Calculated properties

Ge dangling bond back-bonded to three Ge atoms near the GeO2/Ge(001) interface, 0.9 Å into the Ge from interface 1, total charge 0, reaction: Ge-H + HCl → Ge-Cl + H2 / HISS + transition-state theory with a kT/h prefactor (remark: one path at one site in one model; not checked against measurements) / log10 of the zero-point-corrected forward rate per second (at 125 °C) -10.0 / log10 of the zero-point-corrected forward rate per second (at 400 °C) -0.4 / log10 of the zero-point-corrected reverse rate per second (at 125 °C) -2.3 / log10 of the zero-point-corrected reverse rate per second (at 400 °C) 4.1
bare α-quartz SiO2(0001) closed by siloxane bridges, etch step (*O)SiF3 + H2O(g) → *OH + SiF3(OH)(g) (H2O breaking the last Si-O back bond; once the site has reacted with 3 HF), 1.44 nm² slab model / r2SCAN+rVV10 / zero-point correction to the activation barrier (from the adsorbed state) -0.10 eV / zero-point correction to the transition-state energy (relative to the separated reactants) -0.01 eV / zero-point correction to the adsorption energy before reaction 0.1 eV / zero-point correction to the reaction energy (from the separated reactants to the separated products) 0.04 eV